Calculated properties

## AlMe2Cl adsorbed on fluorinated wurtzite ZnO(0001), with 5.6 bridging F per nm², coverage 0.92 per nm², reacted: split into AlC2H6 (on F and Zn) and Cl (on Zn), 1 Al-Cl bond opened
ωB97M-V//r2SCAN+rVV10 results
remark: not checked against measurements; the slab has an unscreened polarization field; counts from the monomer, though the vapour can be largely dimers; other products may be lower
ΔE_ads, reactive, from the gas phase (exothermic < 0): -3.42 eV

## amorphous Al2O3 film on amorphous InGaZnO4, mean line of the regular In atoms inside the amorphous InGaZnO4 in a stack
PBEsol ΔSCF on HSE06 geometries results
remark: one small model of the interface
In 3d binding-energy shift from gaseous InCl3, with the solid referenced to the VBM of amorphous InGaZnO4 and the gas to the vacuum level: -10.08 eV

## aqueous cleavage of the Si-As bond of SiH2(OH)-AsH2 (a cluster model of arsenic-doped silicon) by HF2⁻, 3 additional explicit water molecules, 1 M etchant, associative mechanism
PBE0-D3(BJ)/SMD//B3LYP-D4 results
remark: this method missed its lab check
Gibbs free energy of the reactant complex relative to the separated reactants at 25 °C: 19.4 kJ/mol
first transition-state free energy referenced to the reactants at infinite separation (silicon–fluorine bond formation, 25 °C): 47.3 kJ/mol
free energy ΔG of the reaction intermediate referenced to infinitely separated reactants (adduct, 25 °C): 35.4 kJ/mol
Gibbs free energy of TS2 (Si–As bond cleavage with H transfer) relative to the separated reactants at 25 °C: 36.0 kJ/mol
Gibbs free energy change from the separated reactants to the product complex at 25 °C: -55.5 kJ/mol

## the gas-phase reaction MoCl5(AsH3) → MoCl5 + AsH3
a collision-limit estimate on r2SCAN-D4//PBE0-D3(BJ) results
remark: not checked against measurements; at the collision or kT/h limit
common logarithm of an upper bound on the high-pressure-limit rate constant in s⁻¹ at 300 °C: 13.1
common logarithm of an upper bound on the high-pressure-limit rate constant in s⁻¹ at 400 °C: 13.1

## monoclinic gallium(III) oxide, Na_i center
HSE06 + a hydrogenic model with r2SCAN's band mass results
remark: a lower state may be missing; the host's gap may be too narrow; this method missed its lab check
(0/+1) donor level above the valence band: 4.19 eV
(0/+1) donor level below the conduction band: 0.03 eV

## clean surface of InGaZnO4 in the amorphous phase, C atom (bonded to 3 H and N; one of 2 alike) of intact adsorbed SiMe3(NMe2), surface coverage 0.86 nm⁻²
r2SCAN on r2SCAN+rVV10 geometries results
remark: one small patch, and a learned potential made the glass
C Bader charge (ground state): 0.30 e
Q_Bader of C (final state, incl. core-hole charge): -0.81 e
Bader electrons gained by the adsorbate upon core-hole creation (overestimates the charge transfer): 0.14

## dissociation step *IrH(PF3)4 → *IrH(PF3)3 + *PF3 on the (111) facet of Ir
rev-vdW-DF2 results
remark: this method puts whole depositions too far uphill
ΔE of reaction with adsorbates at infinite separation: -3.33 eV

## Hf0.5Zr0.5O2, orthorhombic, space group Pbcn (No. 60), 0% biaxial strain relative to the polar phase's (001) plane, lowest-energy orientation for this phase, one Hf16Zr16O64 SQS cell
r2SCAN meta-GGA results
remark: not checked against measurements
pseudocubic lattice parameter, shortest axis: 5.051 angstrom
b_pc (a_pc ≤ b_pc ≤ c_pc): 5.267 angstrom
maximum pseudocubic lattice parameter: 5.642 angstrom

## Al2SiO5 glass, reaction Si-O + NH3 → Si-NH2 + H-O of one molecule with one Si-O bond, one scissile bond (1.61 Å, chosen for a low TS), attacked Si center bound to 4 O, leaving-group O to 1 Si and 1 Al at 122° to the scissile bond
r2SCAN+rVV10 results
remark: this method missed its lab check on reaction energies; a learned potential made the glass; other bonds change too; the search is unsure in glasses with a metal; the attacked bond doesn't fully break
reaction energy relative to the gas-phase molecule and the pristine glass (negative = exothermic): 0.31 eV

## slab of Pca2_1 Hf0.5Zr0.5O2(111) in contact on both sides with the (111) surface of short-circuited vanadium electrodes, 6 cation monolayers, no alloy disorder, single-domain state, abrupt contacts to bcc V strained onto the film, P defined relative to centrosymmetric cubic fluorite
r2SCAN+rVV10 results
remark: not checked against measurements
minor principal strain imposed on the electrode to fit the film (positive in tension): -2.2 %
major principal strain imposed on the electrode to fit the film (positive in tension): 0.4 %

## bcc Mo(110) / Al2Mo-terminated R-3c Al5Mo(0001) junction, stack given from the bottom up, 15/5 in-plane cell matching, maximum strain 2.7%, parallel close-packed rows
r2SCAN meta-GGA results
remark: an idealized interface
net charge per unit area of the bottom Mo from Bader analysis: -3.3 e/nm²
Bader-partitioned net charge per unit area of the upper Al5Mo: 3.3 e/nm²

## B2 adsorbed at the (011) face of PtSi with Si termination (axis convention b < a < c)
rev-vdW-DF2 results
d(B_ads–Si_surf), shortest: 1.98 angstrom
d(B_ads–Pt_surf), shortest: 2.26 angstrom
intra-adsorbate B–B bond length: 1.62 angstrom

## gaseous SiF2Br2, name: dibromodifluorosilane
r2SCAN-D4//ωB97X-D3(BJ) results
adiabatic ionisation potential (AIP): 10.72 eV

## polar orthorhombic (Pca21) ZrO2 with Sc on 6.25% of the cation sites and compensating vacancies on 1.56% of the O sites, (001) film at +2% biaxial strain, one quasi-random Zr30Sc2O63 cell, uniform polarization reversal with the polar and spacer layers swapping roles
GGA-PBEsol results
remark: not checked against measurements
relative energy of the reversed state (initial state = 0, dopants not redistributed): 7.7 meV per formula unit
half of the polarisation reversal 2P_s along the c-axis: 42.7 μC cm⁻²

## bare (110) face of tungsten, reaction EtOH → OEt* + H* (by O-H scission; EtOH = ethanol), in-plane cell area 1.13 nm², pressure of the gas 10 Pa
transition-state theory on optB88-vdW//r2SCAN+rVV10 results
remark: r2SCAN+rVV10 missed its lab check on sticking probabilities
log10(r_net / s⁻¹) per site at 150 °C, competing reactions neglected: 4.6
log10(r_net / s⁻¹) per site at 250 °C, competing reactions neglected: 4.5
log10(r_net / s⁻¹) per site at 350 °C, competing reactions neglected: 4.5
log10(r_net / s⁻¹) per site at 450 °C, competing reactions neglected: 4.4

## amorphous 2:1:1 indium-gallium-zinc oxide, In atom (neighbours O at 2.11, 2.17, 2.17, 2.18 and 2.21 Å; nearest metal Ga at 3.11 Å; 2.64 Å from the defect) at an O vacancy holding one H (charge 0; as H on metal; the missing O was bonded to 3 In and 1 Zn; nearest metals Ga at 1.7 Å, In at 1.8 Å, In at 2.3 Å, Zn at 2.9 Å and In at 3.6 Å)
LAK on r2SCAN geometries results
remark: a learned potential made the glass; this form is never the stable one in HSE06
s-orbital spin population in the atom's PAW sphere: 0.004 electrons
p-projected spin density integrated over the atomic PAW sphere: 0.003 electrons
on-site d spin population (PAW sphere): 0.001 electrons

## gas-phase dissociation InMe(nBu)⁺ → In(nBu)⁺ + CH3
ωB97M-V//ωB97X-D3(BJ) results
remark: not checked against measurements
0 K dissociation energy: 2.52 eV

## Ta at the coincidence interface of Ru(0001) with Al-terminated α-Al2O3(0001), most favorable segregation site, 1 solute per 0.76 nm², supercell with 3:1 surface cells, rotation angle 30°, in-plane strains in Al2O3 of -1.6% and -1.6%
r2SCAN meta-GGA results
remark: an idealized interface, with no sites tried inside the Al2O3; a lower structure may exist; a lower, rearranged form isn't counted
nearest Ru neighbor distance of the Ta solute: 2.63 angstrom
Bader charge of the Ta solute: 1.46 e
Voronoi volume of the Ta solute: 14.0 Å^3

## the reaction C2H5* → CH3* + CH2* on Mo(111)
optB88-vdW//rev-vdW-DF2 results
remark: not checked against measurements
ΔE of reaction with adsorbates at infinite separation: -0.08 eV

## an As vacancy near the interface of Al2O3 on cation-terminated In0.5Ga0.5As(001), 1.9 Å into the In0.5Ga0.5As from interface 2, the lower cation-terminated (001) face of In0.5Ga0.5As against Al2O3, at a site bonded to 2 Ga + 2 In, Fermi level at the VBM of In0.5Ga0.5As, against grey As
HISS results
remark: one site in one model; the defect moves or rebonds away from this site; includes a wider rearrangement of the stack; not checked against measurements
E_form(q = -3): 6.61 eV

## dissociation of adsorbed BBB into B2* and B* on Al-terminated θ-CuAl2(001)
RPBE//rev-vdW-DF2 results
remark: not checked against measurements
ΔE of reaction with adsorbates at infinite separation: 0.03 eV

## rocksalt Al0.83Sc0.17N with O on 12.5% of the anion sites and compensating vacancies on 4.17% of the cation sites, relaxed lattice parameters and positions (zero stress), one Al38Sc8N42O6 SQS, no configurational averaging
r2SCAN+rVV10 results
V per cation: 17.51 Å^3

## bare (0001) face of cobalt, reaction MoCp2H2 → MoH(C5H5)2* + H* (MoCp2H2 = bis(cyclopentadienyl)dihydridomolybdenum), surface cell area 0.84 nm²
rev-vdW-DF2//r2SCAN+rVV10 results
remark: r2SCAN+rVV10 missed its lab check on barriers
apparent barrier (transition state vs. separated reactants): -1.71 eV

## aqueous cleavage of the Ge-O bond of GeH(GeH3)2-OH (a cluster model of germanium) by HF2⁻, 3 additional explicit water molecules, 1 M etchant, associative mechanism
ωB97M-V/SMD//B3LYP-D4 results
remark: this method missed its lab check
relative electronic energy of the pre-reactive complex (separated reactants set to zero): -36.2 kJ/mol
electronic energy of the first transition state (Ge–F bond formation with 2 hydrogen transfers) with respect to the isolated reactants: -3.8 kJ/mol
electronic energy of the first intermediate (adduct) relative to the separated reactants: -17.6 kJ/mol
ΔE_elec of transition state TS2 (2-fold H transfer) vs. separated reactants: -2.7 kJ/mol
electronic energy change on forming the second intermediate (an adduct) from the isolated reactants: -42.9 kJ/mol
E_elec(PC) rel. to isolated reactants: -55.1 kJ/mol